Computed values

compound	system	method	remark	initial-state O 1s core-level shift (CLS) from the mean O binding energy in the defect-free film [eV]	initial-state O 1s core-level binding energy shift relative to the same atom in the defect-free structure [eV]
amorphous InGaZnO4 of low density (5.53 g/cm³)	O atom (bonded to 2 Ga and 1 Zn; 3.79 Å from the defect) at interstitial H (charge -1; as a hydroxyl; nearest metals Zn at 2.5 Å, Zn at 2.5 Å, In at 2.6 Å, Ga at 2.7 Å and Ga at 2.9 Å)	DFT (r2SCAN)	not checked against measurements; a learned potential made the glass; metals trap two of the electrons, and in HSE06 such forms are almost never as stable as charge +1; without the cell's charged background, about 0.2 eV higher per unit of positive charge; with the core hole its sign may differ	0.13	0.03